Simulation summary

With SevenNet-0 (machine-learned potential), we obtain for NiCoSi₄ (space group Fd3̄m) a ΔEf of -0.44 eV/atom.
Calculations on TaTi2Al6 (space group C222) with DFT (r2SCAN) yield a ΔEf of -0.12 eV/atom.
Calculations on NbAg₂KS₄ (space group I4̄2m) with PET-OMAD-S (machine-learned potential) (remark: doubtful: it relaxed to a cell whose proportions differ from the given one's by over 8%) yield a ΔEf of -0.68 eV/atom.
Calculations on LiCl (space group P6₃/mmc) with DFT (r2SCAN) yield a ΔEf of -1.96 eV/atom. As measured, LiCl (cubic, Fm-3m) has a formation enthalpy of -408.4 kJ/mol (298 K).
With LAK, we obtain for IrRuSe₄ (space group P2/m) (remark: doubtful: it includes the strain energy of another functional's geometry) a ΔEf of -0.21 eV/atom.
Calculations on CdCsP₃O₆ (space group R3) with DFT (PBEsol) yield a ΔEf of -1.78 eV/atom.
Calculations on MoTiCN (space group R3m) with DFT (PBE) yield a ΔEf of -0.75 eV/atom.
With DFT (PBE), we obtain for ordered LiGa₀.₅Al₀.₅Ge (space group R3m) a ΔEf of -0.28 eV/atom.
With AM05, we obtain for Co₉Fe₂Mn (space group P4/mmm) (remark: doubtful: it includes the strain energy of another functional's geometry) a ΔEf of 0.08 eV/atom.
Calculations on ordered Ta₀.₅Nb₀.₅C (space group P6̄m2) with PET-OMAD-S (machine-learned potential) yield a ΔEf of -0.59 eV/atom.
Calculations on Zr3O (space group P6322) with SevenNet-0 (machine-learned potential) yield a ΔEf of -1.38 eV/atom.
With PBE+D3(BJ), we obtain for ordered TiSe₀.₅Te₁.₅ (space group P3̄m1) a ΔEf of -0.69 eV/atom.
Calculations on Ti2TaMoSi4 (space group Pmm2) with DFT (PBE) yield a ΔEf of -0.36 eV/atom.
With DFT (PBE), we obtain for Ni₂CoFe (space group F4̄3m) (remark: doubtful: it includes the strain energy of another functional's geometry) a ΔEf of 0.05 eV/atom.
Calculations on ordered PbSe₀.₂₅Te₀.₇₅ (space group R3̄m) with DFT (LDA) yield a ΔEf of -0.40 eV/atom.
Calculations on Nb₃Ti₅ (space group Pm) with DFT (PBEsol) (remark: doubtful: it includes the strain energy of another functional's geometry) yield a ΔEf of 0.10 eV/atom.